amorphous InGaZnO4 with a low mass density of 5.53 g cm⁻³, O atom (bonded to 2 In, 1 Ga and 1 Zn; to 1 In, 1 Ga and 1 Zn without the defect; 2.64 Å from the defect) at an O vacancy holding one H (charge +1; as H on metal; the missing O was bonded to 2 In and 1 Ga; nearest metals Ga at 2.0 Å, In at 2.1 Å, In at 2.7 Å, Ga at 3.0 Å and Zn at 3.3 Å) by LAK on r2SCAN geometries (remark: such values missed their lab check; a learned potential made the glass) → quadrupole coupling C_Q of ¹⁷O -2.46 MHz